Calculated properties

Crystal, Space group, System, Functional, Remark, Electron affinity [eV]
Pb2CdSeTe2, C2/m, "(110) surface, 4.2 Å film", GGA-PBEsol, -, 3.41
Be3N2, -, "(10-10) film, about 7 Å thick, with Zn for the outermost Be", HISS, -, 2.00
SrSbO₂Cl, #11, "(010) slab, 8.3 Å thick", HSEsol, -, 1.95
K₂LiInAs₂, #64, "(110) slab, 9.9 Å thick", HSE, -, 2.48
AuGaSe₂, #84, "(101) slab, 13.2 Å thick", HSE, -, 3.51
CdPo, F-43m, "(110) surface, 9.5 Å film", r2SCAN+D3(BJ), -, 4.02
CaYAgS3, P21/m, "(100) surface, 14.6 Å film", DFT-LDA, -, 4.76
SnPS3, R-3, "sheet, 3 layers", DFT-LDA, -, 4.45
ordered Cd₀.₂₅Zn₀.₇₅S₀.₇₅Te₀.₂₅, #8, "(010) slab, 7.9 Å thick", GGA-PBEsol, -, 3.69
ordered BiOBr₀.₅I₀.₅, -, two-dimensional structure, DFT-LDA, doubtful, 5.34
BiSe₂, #12, "two-dimensional structure, 3 monolayers", HSEsol+SOC, -, 4.41
NaClF₂, #166, "(101̄0) slab, 8.6 Å thick", HSE, -, 4.33
Al₃PAs₂, #5, "(100) slab, 17.8 Å thick", DFT-LDA, -, 4.66
BiSbSeTe₂, #166, "two-dimensional structure, 2 monolayers", HISS+SOC, -, 5.03
ordered In₀.₅Al₀.₅P₀.₇₅As₀.₂₅, #156, "(112̄0) slab, 8.1 Å thick", GGA-PBEsol, -, 3.80
FrCrSe₂, #166, "(112̄0) slab, 7.7 Å thick", r²SCAN, -, 2.76
ordered W₀.₅Mo₀.₅S₁.₅Se₀.₅, -, two-dimensional structure, TM, doubtful, 3.90
Tl₂ZnF₄, #139, "(100) slab, 4.1 Å thick", DFT-LDA, -, 2.75
scheelite LiYF₄, -, "(001) slab, 13.3 Å thick", MGGAC, -, 1.17
PtO2, Pa-3, "(110) surface, 10.4 Å film", HSE, -, 5.94
Hf₃SnSe₈, #10, "two-dimensional structure, 1 ML", r2SCAN+rVV10, -, 5.79
Sc2Se3, P21/m, "(010) surface, 9.5 Å film", HSE, -, 4.02
LaYS₃, #11, "(010) slab, 11.9 Å thick", HISS, -, 3.46
CsRbZn2P2, P-3m1, "(11-20) surface, 6.1 Å film", r²SCAN, -, 2.15